DFT results

compound; symmetry; case; theory; result
Hf3 Nb1 Si8; C222, no. 21; -; PET-OMat-S (machine-learned potential); V/N 15.8 Å³ per atom
Ga2 In3 N6 Sc1; C2, no. 5; -; r²SCAN; hole effective mass mh* harmonically averaged over directions 0.617 m_e
Mo3 S8 W1; Imm2, no. 44; strained +5.4% in shear between [100] and [001]; PBE+D3(BJ); calculated electronic band gap 0.80 eV
Hf1 S1 Se3 Ti1; P3m1, no. 156; uniaxially strained by +0.75% along [11-20]; PBE+D3(BJ); "cell parameter a 3.580 angstrom; unit-cell parameter c 11.78 angstrom; density 6.267 g cm⁻³; nearest-neighbor distance averaged over all atoms 2.560 angstrom; shortest Hf–neighbor distance in the first coordination shell 2.519 angstrom; longest Hf bond length in the first coordination shell 2.657 angstrom"